the 180° domain wall on (010) in polar orthorhombic (Pca21) ZrO2, with the tetragonal pattern reversed and the polar layers in register, which is locally Pbca, at -2% biaxial strain across the polar axis by r²SCAN+rVV10 (remark: not checked against measurements) → wall energy -60.7 mJ/m², barrier for the whole wall to move one step (with oxygen staying in its cation tetrahedron) 399.7 mJ/m², field that removes the barrier for the whole wall to move at 0 K (with oxygen staying in its cation tetrahedron) 21 MV/cm, change in polarization across the wall (with oxygen staying in its cation tetrahedron) 121.3 μC/cm², expansion across the wall -4 pm